* film of MnPt(001) (P4/mmm) on Bi2Al4O9(001) (Pbam): r²SCAN+rVV10 (remark: this method failed a lab check: work of separation) work of separation (WoS) 1.16 J/m2
* film of LaGa2(0001) (P6/mmm) on Ti5Si3(0001) (P6_3/mcm): r²SCAN+rVV10 work of separation (WoS) 3.36 J/m2, closest atomic contact across the interface 2.56 angstrom, contact potential across the interface 1.42 eV
* Fm-3m ZrN(100) on Pm-3m HfIr3(110): r²SCAN+rVV10 work of separation (WoS) 3.55 J/m2, closest atomic contact across the interface 2.21 angstrom, contact potential across the interface -2.52 eV
* film of Pb2ZrTiO6(110) (I4mm) [perovskite (100)] on Sb2Se3(100) (Pnma): r²SCAN+rVV10 work of separation (WoS) 0.39 J/m2, closest atomic contact across the interface 2.80 angstrom, interfacial dipole shift 0.30 eV
* Pnma Ni2Ge(001) on Cmcm Ta3N5(001): r²SCAN+rVV10 (remark: this method failed a lab check: work of separation) work of separation (WoS) 2.82 J/m2
* P6/mmm YSi2(10-11) on P-3m1 CaMg2N2(0001): r²SCAN+rVV10 (remark: this method failed a lab check: work of separation) work of separation (WoS) 0.89 J/m2
* film of ZrIr3(110) (Pm-3m) on Zr5Si3(10-10) (P6_3/mcm): r²SCAN+rVV10 work of separation (WoS) 5.98 J/m2, closest atomic contact across the interface 2.32 angstrom, contact potential across the interface 1.02 eV
* film of Sb2Te3(0001) (R-3m) on BaZnO2(0001) (P3_121): r²SCAN+rVV10 work of separation (WoS) 0.73 J/m2, closest atomic contact across the interface 1.94 angstrom, interfacial dipole shift 0.76 eV
* film of V3Sn(110) (Pm-3n) on Nb(110) (Im-3m): r²SCAN+rVV10 work of separation (WoS) 4.79 J/m2, closest atomic contact across the interface 2.31 angstrom, contact potential across the interface -0.88 eV
* C2/m Ga2O3(100) on Pm-3m BaZrO3(100): r²SCAN+rVV10 work of separation (WoS) 1.80 J/m2, closest atomic contact across the interface 2.03 angstrom, interfacial dipole shift 1.46 eV
* P4132 Nb3Al2C(100) on Pm-3m MgPd(100): r²SCAN+rVV10 work of separation (WoS) 4.21 J/m2, closest atomic contact across the interface 2.07 angstrom, contact potential across the interface -0.44 eV
* film of NbPd3(112) (I4/mmm) on Ti2O3(01-12) (R-3c): r²SCAN+rVV10 work of separation (WoS) 2.59 J/m2, closest atomic contact across the interface 2.08 angstrom, contact potential across the interface 1.98 eV